1. amorphous multicomponent oxide with In, Ga and Zn cations in a mole ratio of 5:1:3, Zn atom (bonded to 4 O; to 5 O without the defect; 2.74 Å from the defect) at an O vacancy with one H 2.5 Å away (charge -1; as H on metal; the missing O was bonded to 2 In, 1 Ga and 1 Zn; the metals nearest to the vacant site are In at 1.8 Å, In at 1.9 Å, In at 2.7 Å, In at 3.3 Å and Ga at 3.6 Å): r²SCAN (remark: not checked against measurements; a learned potential made the glass; it may ionize in a larger cell; metals trap two of the electrons, and in HSE06 such forms are almost never as stable as charge +1; without the cell's charged background, about 0.2 eV higher per unit of positive charge; with the core hole its sign may differ) ΔE<sub>B</sub>(Zn 1s, initial state) with respect to the pristine-film Zn average -0.01 eV, initial-state contribution to the Zn 1s binding energy shift, referenced to the same atom with no defect present 0.26 eV
2. a-Ga-Zn-O (cation ratio Ga:Zn = 1:5), Zn atom (bonded to 4 O; 3.98 Å from the defect) at an O vacancy (charge +2; the missing O was bonded to 4 Zn; nearest metals Zn at 2.1 Å, Zn at 2.4 Å, Zn at 2.6 Å, Zn at 3.0 Å and Ga at 3.2 Å): r²SCAN (remark: not checked against measurements; a learned potential made the glass; includes a lasting rearrangement of the glass; without the cell's charged background, about 0.2 eV higher per unit of positive charge; with the core hole its sign may differ) ΔE<sub>B</sub>(Zn 1s, initial state) with respect to the pristine-film Zn average 0.14 eV, initial-state contribution to the Zn 1s binding energy shift, referenced to the same atom with no defect present -0.01 eV
3. amorphous Ga-Zn oxide (Ga:Zn = 2:1), Zn atom (bonded to 5 O; to 4 O without the defect; 2.40 Å from the defect) at interstitial H (charge +1; as a hydroxyl; nearest metals Ga at 2.3 Å, Zn at 2.4 Å, Ga at 2.5 Å, Ga at 2.5 Å and Zn at 2.6 Å): r²SCAN (remark: not checked against measurements; a learned potential made the glass; without the cell's charged background, about 0.2 eV higher per unit of positive charge; with the core hole its sign may differ) ΔE<sub>B</sub>(Zn 1s, initial state) with respect to the pristine-film Zn average -0.01 eV, initial-state contribution to the Zn 1s binding energy shift, referenced to the same atom with no defect present 0.57 eV
4. amorphous multicomponent oxide with In, Ga and Zn cations in a mole ratio of 1:3:6, Zn atom (bonded to 4 O; 3.30 Å from the defect) at an O vacancy with one H 3.6 Å away (charge -1; as H on metal; the missing O was bonded to 4 Zn; the metals nearest to the vacant site are Zn at 1.6 Å, In at 1.6 Å, Zn at 1.9 Å, Zn at 3.3 Å and Zn at 3.5 Å): r²SCAN (remark: not checked against measurements; a learned potential made the glass; metals trap two of the electrons, and in HSE06 such forms are almost never as stable as charge +1; without the cell's charged background, about 0.2 eV higher per unit of positive charge; with the core hole its sign may differ) ΔE<sub>B</sub>(Zn 1s, initial state) with respect to the pristine-film Zn average 0.14 eV, initial-state contribution to the Zn 1s binding energy shift, referenced to the same atom with no defect present 0.32 eV
5. amorphous In-Ga-Zn oxide (In:Ga:Zn = 5:1:6), Zn atom (bonded to 4 O; 3.64 Å from the defect) at an O vacancy with one H 2.5 Å away (charge -1; as H on metal; the missing O was bonded to 2 In and 2 Zn; the metals nearest to the vacant site are In at 1.6 Å, In at 1.9 Å, In at 2.5 Å, Zn at 2.5 Å and Zn at 2.8 Å): r²SCAN (remark: not checked against measurements; a learned potential made the glass; it may ionize in a larger cell; metals trap two of the electrons, and in HSE06 such forms are almost never as stable as charge +1; includes a lasting rearrangement of the glass; without the cell's charged background, about 0.2 eV higher per unit of positive charge; with the core hole its sign may differ) ΔE<sub>B</sub>(Zn 1s, initial state) with respect to the pristine-film Zn average 0.13 eV, initial-state contribution to the Zn 1s binding energy shift, referenced to the same atom with no defect present 0.13 eV
6. amorphous multicomponent oxide with In, Ga and Zn cations in a mole ratio of 2:1:2, Zn atom (neighbours O at 1.91, 1.97, 2.00 and 2.07 Å; nearest metal Zn at 2.92 Å; 2.37 Å from the defect) at interstitial H (charge +1; as a hydroxyl; nearest metals Zn at 2.4 Å, Zn at 2.4 Å, In at 2.5 Å, In at 2.6 Å and Ga at 2.7 Å): r²SCAN (remark: not checked against measurements; a learned potential made the glass; without the cell's charged background, about 0.2 eV higher per unit of positive charge; with the core hole its sign may differ) ΔE<sub>B</sub>(Zn 1s, initial state) with respect to the pristine-film Zn average 0.36 eV, initial-state contribution to the Zn 1s binding energy shift, referenced to the same atom with no defect present 0.53 eV
7. amorphous multicomponent oxide with In, Ga and Zn cations in a mole ratio of 2:1:3, Zn atom (neighbours O at 1.95, 1.96, 1.99 and 2.13 Å; nearest metal Ga at 2.80 Å), quenched, defect-free, sample ID 5: r²SCAN (remark: not checked against measurements; a learned potential made the glass) ΔE<sub>B</sub>(Zn 1s, initial state) with respect to the pristine-film Zn average 0.22 eV
8. a-Ga-Zn-O (cation ratio Ga:Zn = 1:1), Zn atom (bonded to 5 O; to 4 O without the defect; 3.97 Å from the defect) at interstitial H (charge -1; as H on metal; nearest metals Zn at 1.6 Å, Zn at 1.7 Å, Ga at 3.2 Å, Ga at 3.2 Å and Ga at 3.5 Å): r²SCAN (remark: not checked against measurements; a learned potential made the glass; usually not the lowest form at this charge; includes a lasting rearrangement of the glass; without the cell's charged background, about 0.2 eV higher per unit of positive charge; with the core hole its sign may differ) ΔE<sub>B</sub>(Zn 1s, initial state) with respect to the pristine-film Zn average -0.12 eV, initial-state contribution to the Zn 1s binding energy shift, referenced to the same atom with no defect present 0.04 eV
9. a-In-Zn-O (cation ratio In:Zn = 1:1), Zn atom (bonded to 4 O; 3.97 Å from the defect) at an O vacancy (charge +2; the missing O was bonded to 1 In and 2 Zn; nearest metals Zn at 2.0 Å, In at 2.1 Å, Zn at 2.4 Å, Zn at 3.4 Å and Zn at 3.4 Å): r²SCAN (remark: not checked against measurements; a learned potential made the glass; includes a lasting rearrangement of the glass; without the cell's charged background, about 0.2 eV higher per unit of positive charge; with the core hole its sign may differ) ΔE<sub>B</sub>(Zn 1s, initial state) with respect to the pristine-film Zn average -0.02 eV, initial-state contribution to the Zn 1s binding energy shift, referenced to the same atom with no defect present 0.22 eV
10. a-In-Zn-O (cation ratio In:Zn = 1:2), Zn atom (bonded to 4 O; to 5 O without the defect; 3.80 Å from the defect) at interstitial H (charge -1; as a hydroxyl; nearest metals Zn at 2.4 Å, Zn at 2.4 Å, Zn at 2.4 Å, Zn at 2.4 Å and In at 2.5 Å): r²SCAN (remark: not checked against measurements; a learned potential made the glass; it may ionize in a larger cell; metals trap two of the electrons, and in HSE06 such forms are almost never as stable as charge +1; without the cell's charged background, about 0.2 eV higher per unit of positive charge; with the core hole its sign may differ) ΔE<sub>B</sub>(Zn 1s, initial state) with respect to the pristine-film Zn average 0.03 eV, initial-state contribution to the Zn 1s binding energy shift, referenced to the same atom with no defect present 0.19 eV
11. amorphous In-Ga-Zn oxide (In:Ga:Zn = 1:1:2), Zn atom (bonded to 4 O; 3.51 Å from the defect) at an O vacancy (charge 0; the missing O was bonded to 1 Ga and 3 Zn; nearest metals Ga at 1.4 Å, Zn at 1.7 Å, Zn at 1.7 Å, Zn at 2.3 Å and Zn at 3.3 Å): r²SCAN (remark: not checked against measurements; a learned potential made the glass; with the core hole its sign may differ) ΔE<sub>B</sub>(Zn 1s, initial state) with respect to the pristine-film Zn average -0.17 eV, initial-state contribution to the Zn 1s binding energy shift, referenced to the same atom with no defect present -0.05 eV
12. a-In-Zn-O (cation ratio In:Zn = 1:3), Zn atom (bonded to 4 O; 3.38 Å from the defect) (the higher in shift of 2 such) at interstitial H (charge -1; as H on metal; nearest metals Zn at 1.7 Å, Zn at 1.8 Å, Zn at 2.4 Å, Zn at 3.0 Å and Zn at 3.3 Å): r²SCAN (remark: not checked against measurements; a learned potential made the glass; it may ionize in a larger cell; usually not the lowest form at this charge; without the cell's charged background, about 0.2 eV higher per unit of positive charge; with the core hole its sign may differ) ΔE<sub>B</sub>(Zn 1s, initial state) with respect to the pristine-film Zn average 0.31 eV, initial-state contribution to the Zn 1s binding energy shift, referenced to the same atom with no defect present 0.03 eV